With LAK on r²SCAN geometries, we obtain for 3C-SiC (space group F-43m) with 1.56% of the Si atoms replaced by Mg (7.6×10²⁰ cm⁻³) (periodically doped with neutral impurities, r2SCAN cell parameters from before doping, excluding SOC) (remark: not checked against measurements; the valence band edge is ill-defined) a computed band-centre energy of the second-lowest minority-spin gap-state band, referenced to the VBM of 0.57 eV, a computed lower edge of the second-lowest minority-spin impurity band in the band gap relative to the VBM of 0.50 eV, a computed upper edge of the second-lowest minority-spin in-gap impurity band relative to the VBM of 0.62 eV, an occupation of the second-lowest minority-spin in-gap impurity band of 3 %, a fraction on Mg of the second-lowest minority-spin impurity band in the band gap of 5 % and a contribution from atoms neighbouring the Mg impurity to the second-lowest-lying minority-spin defect band in the gap of 44 %.
With HSE06 on r²SCAN geometries, we obtain for 4H-SiC (space group P6₃mc) in which Mg replaces 6.25% of the Si atoms (3.0×10²¹ cm⁻³) (dopants: neutral and periodic, site: quasi-cubic, neighbors: 4 C, lattice: undoped r2SCAN, site symmetry: 3m, SOC: off) (remark: not checked against measurements; another form is close in energy, and other methods may prefer it; the valence band edge is ill-defined) a computed band-centre energy of the second-lowest minority-spin gap-state band, referenced to the VBM of 1.82 eV, a computed lower edge of the second-lowest minority-spin impurity band in the band gap relative to the VBM of 1.21 eV, a computed upper edge of the second-lowest minority-spin in-gap impurity band relative to the VBM of 2.18 eV, an occupation of the second-lowest minority-spin in-gap impurity band of 0.0 %, a fraction on Mg of the second-lowest minority-spin impurity band in the band gap of 9 % and a contribution from atoms neighbouring the Mg impurity to the second-lowest-lying minority-spin defect band in the gap of 69 %.